First-principles data

LDA predicts that a neutral Se vacancy in calcium lanthanum selenide CaLaSe2 (I41/amd) (supercell of 32 atoms) has an electronic density of states near the Fermi level (within about 0.4 eV) of 0.397 states/eV per atom.

PBEsol predicts that the (110) surface of ordered AgCl0.5Br0.5 (I-42d) (thickness t = 8.5 Å) has a conduction band minimum below the vacuum level of 4.7 eV.